compound	theory	remark	result
rhombohedral Ba₃Nb₂O₈ (0001)/monoclinic SrBiO₃ (011) junction	r²SCAN+rVV10	-	work of separation 1.09 J/m²; shortest distance across 2.53 Å; interface dipole -1.17 eV
Sn (100)/Sr-terminated SrZrO₃ (010) (orthorhombic perovskite type)	r²SCAN+rVV10	this method failed a lab check: a work of adhesion's change between two substrates	work of separation 0.64 J/m²; work of adhesion (at most twice the metal's surface energy) 0.64 J/m²; contact angle 85 degrees
cubic TiNiSn (110)/cubic Cu₃NbSe₄ (110) junction	r²SCAN+rVV10	-	work of separation 1.71 J/m²; shortest distance across 2.35 Å; interface dipole -1.04 eV
hexagonal InN (101̄0)/high-temperature BaSiO₃ (001) junction	r²SCAN+rVV10	-	work of separation 1.51 J/m²; shortest distance across 2.16 Å; interface dipole 1.68 eV
fcc Cu (111)/monoclinic Y₂Si₂O₇ (110) junction	r²SCAN+rVV10	this method failed a lab check: work of separation	work of separation 0.90 J/m²
orthorhombic Ni₂Si (101)/rhombohedral Bi₂Se₃ (0001) junction	r²SCAN+rVV10	this method failed a lab check: work of separation	work of separation 0.88 J/m²
tetragonal BaS₃ (101)/InSe (0001) [P6̄m2] junction	r²SCAN+rVV10	-	work of separation 0.28 J/m²; shortest distance across 3.29 Å; interface dipole -0.14 eV
Bi (0001)/VC (001) (rock salt type)	r²SCAN+rVV10	-	work of separation 0.63 J/m²; work of adhesion (at most twice the metal's surface energy) 0.62 J/m²; contact angle 0 degrees; spacing 2.78 Å
K (110)/TiSi (210) (FeB type)	r²SCAN+rVV10	-	work of separation 0.97 J/m²; work of adhesion (at most twice the metal's surface energy) 0.26 J/m²; contact angle 0 degrees; spacing 2.45 Å
Sb (0001)/Nb₂O₅ (110) (B-type pentoxide type)	r²SCAN+rVV10	this method failed a lab check: a work of adhesion's change between two substrates	work of separation 0.35 J/m²; work of adhesion (at most twice the metal's surface energy) 0.35 J/m²; contact angle 80 degrees
tetragonal Ti₄O₅ (001)/anti-K2NiF4-type Ca₄Bi₂O (001) junction	r²SCAN+rVV10	this method failed a lab check: work of separation	work of separation 1.36 J/m²
face-centered cubic Th (100)/mullite-type Bi₂Al₄O₉ (001) junction	r²SCAN+rVV10	this method failed a lab check: work of separation	work of separation 3.67 J/m²